With r2SCAN+rVV10, we obtain for Na2BeSnS4 in I-4 a calculated density of 2.85 g/cm^3, a ΔE vs. competing phases of 57 meV/atom and a cohesive energy of 3.78 eV per atom.

Calculations on CaMgZr2N4 in R-3m with DFT (r2SCAN) yield a calculated density of 5.09 g/cm^3, a ΔE vs. competing phases of 13 meV/atom and a cohesive energy of 5.97 eV per atom.

With DFT (r2SCAN), we obtain for hexagonal GdIr3 in #194 a calculated density of 17.24 g/cm^3, a ΔE vs. competing phases of 7 meV/atom, a cohesive energy of 6.96 eV per atom and a Fermi-level density of states of 0.76 per eV per atom.

Calculations on Zr3AlN in Cmcm with DFT (r2SCAN) yield a calculated density of 5.97 g/cm^3, a ΔE vs. competing phases of -44 meV/atom, a cohesive energy of 6.19 eV per atom and a Fermi-level density of states of 0.51 per eV per atom.

Calculations on orthorhombic Na4P2Se6 in #64 with DFT (r2SCAN) yield a calculated density of 3.30 g/cm^3, a ΔE vs. competing phases of -31 meV/atom and a cohesive energy of 3.04 eV per atom.

With DFT (r2SCAN), we obtain for tetragonal P2PmRu2 in #139 a calculated density of 8.38 g/cm^3 and a Fermi-level density of states of 0.418 per eV per atom.

Calculations on NaGaGe2O6 in C2/c with r2SCAN+rVV10 yield a calculated density of 4.94 g/cm^3, a ΔE vs. competing phases of -13 meV/atom and a cohesive energy of 4.94 eV per atom.

Calculations on rhombohedral InMn2Ni4Sn in #166 with DFT (r2SCAN) yield a calculated density of 8.79 g/cm^3, a ΔE vs. competing phases of 28 meV/atom, a cohesive energy of 4.07 eV per atom and a Fermi-level density of states of 0.57 per eV per atom.

With DFT (r2SCAN), we obtain for AuAsO4 in C2/c a calculated density of 6.06 g/cm^3, a ΔE vs. competing phases of -45 meV/atom and a cohesive energy of 3.75 eV per atom.

Calculations on tetragonal CoIrO6Sr2 in #87 with DFT (r2SCAN) yield a calculated density of 7.21 g/cm^3, a ΔE vs. competing phases of 7 meV/atom, a cohesive energy of 5.21 eV per atom and a Fermi-level density of states of 0.31 per eV per atom.

Calculations on PtAuF6 in Cmcm with DFT (r2SCAN) yield a calculated density of 7.20 g/cm^3, a ΔE vs. competing phases of 27 meV/atom and a cohesive energy of 3.08 eV per atom.

Calculations on orthorhombic B2ErIr2 in #70 with DFT (PBE) yield a calculated density of 13.06 g/cm^3, a ΔE vs. competing phases of -37 meV/atom and a Fermi-level density of states of 0.44 per eV per atom.

With DFT (r2SCAN), we obtain for cubic BeCSc3 in #221 a calculated density of 2.92 g/cm^3, a ΔE vs. competing phases of 109 meV/atom, a cohesive energy of 4.99 eV per atom and a Fermi-level density of states of 0.59 per eV per atom.

Calculations on orthorhombic PtSb2 in #58 with DFT (r2SCAN) yield a calculated density of 10.19 g/cm^3, a ΔE vs. competing phases of 7 meV/atom, a cohesive energy of 4.11 eV per atom and a Fermi-level density of states of 0.17 per eV per atom. When PtSb2 (geversite, Pa-3) is measured, the density is 10.91 g/cm³ (from X-ray cell).

With r2SCAN+rVV10, we obtain for orthorhombic As2O3 in #43 a calculated density of 3.93 g/cm^3, a ΔE vs. competing phases of 21 meV/atom and a cohesive energy of 4.21 eV per atom. Experiment gives As2O3 (amorphous) a density of 3.7 g/cm³. Experiment gives As2O3 (phase not stated) a cohesive energy of 4.16 eV per atom (heats of formation).

With r2SCAN+rVV10, we obtain for trigonal Br6Cs2LaLi in #164 a calculated density of 4.17 g/cm^3, a ΔE vs. competing phases of 38 meV/atom and a cohesive energy of 3.71 eV per atom. As measured, Br6Cs2LaLi (elpasolite, Fm-3m) has a density of 4.2 g/cm³ (single crystal, Ce-doped).

With r2SCAN+D4, we obtain for hexagonal O3SbSc in #186 a calculated density of 4.46 g/cm^3 and a ΔE vs. competing phases of 142 meV/atom.

With DFT (PBEsol), we obtain for La5Ni2Sn in Ima2 a calculated density of 7.15 g/cm^3 and a Fermi-level density of states of 0.89 per eV per atom.

With DFT (r2SCAN), we obtain for BaSrYRuO6 in F-43m a calculated density of 5.95 g/cm^3, a ΔE vs. competing phases of 22 meV/atom and a cohesive energy of 5.85 eV per atom.

With DFT (PBE), we obtain for cubic Pt3Sb4U3 in #220 a calculated density of 12.76 g/cm^3, a ΔE vs. competing phases of -79 meV/atom, a cohesive energy of 5.22 eV per atom and a Fermi-level density of states of 1.55 per eV per atom.

Calculations on tetragonal CoCuF6 in #87 with r2SCAN+U yield a calculated density of 3.86 g/cm^3 and a ΔE vs. competing phases of 18 meV/atom.

With DFT (r2SCAN), we obtain for tetragonal IrNaSn4 in #140 a calculated density of 7.75 g/cm^3, a ΔE vs. competing phases of 64 meV/atom, a cohesive energy of 3.72 eV per atom and a Fermi-level density of states of 0.22 per eV per atom.

With DFT (PBE), we obtain for hexagonal RbTbTe2 in #194 a calculated density of 5.43 g/cm^3.

Calculations on hexagonal AsPtY in #194 with DFT (PBE) yield a calculated density of 9.64 g/cm^3, a ΔE vs. competing phases of 19 meV/atom, a cohesive energy of 5.44 eV per atom and a Fermi-level density of states of 0.32 per eV per atom.

With DFT (r2SCAN), we obtain for orthorhombic Au5Mg3 in #65 a calculated density of 12.61 g/cm^3, a ΔE vs. competing phases of 11 meV/atom, a cohesive energy of 3.28 eV per atom and a Fermi-level density of states of 0.27 per eV per atom.

Calculations on delafossite CoO2Pd in #166 with r2SCAN+U yield a calculated density of 7.99 g/cm^3, a ΔE vs. competing phases of -17 meV/atom and a Fermi-level density of states of 0.12 per eV per atom.

With r2SCAN+rVV10, we obtain for Tl2SCl6 in Fm-3m a calculated density of 4.83 g/cm^3, a ΔE vs. competing phases of 72 meV/atom and a cohesive energy of 2.50 eV per atom.

With DFT (PBE), we obtain for ZrW14Al in Pm-3m (no spin) a calculated density of 17.13 g/cm^3, a cohesive energy of 7.86 eV per atom and a Fermi-level density of states of 0.86 per eV per atom.

With DFT (r2SCAN), we obtain for Ba3VO3(BO3) in P21 a calculated density of 5.29 g/cm^3, a ΔE vs. competing phases of 34 meV/atom and a cohesive energy of 6.01 eV per atom.

Calculations on orthorhombic CaNi3ScSi4 in #38 with DFT (r2SCAN) yield a calculated density of 4.61 g/cm^3, a ΔE vs. competing phases of 20 meV/atom, a cohesive energy of 5.00 eV per atom and a Fermi-level density of states of 0.42 per eV per atom.

Calculations on cubic Cs2F6RuTl in #225 with DFT (r2SCAN) yield a calculated density of 5.69 g/cm^3, a ΔE vs. competing phases of 17 meV/atom and a cohesive energy of 3.91 eV per atom.

Calculations on rhombohedral F6NbV in #148 with r2SCAN+rVV10 yield a calculated density of 4.01 g/cm^3, a ΔE vs. competing phases of 14 meV/atom and a cohesive energy of 5.34 eV per atom.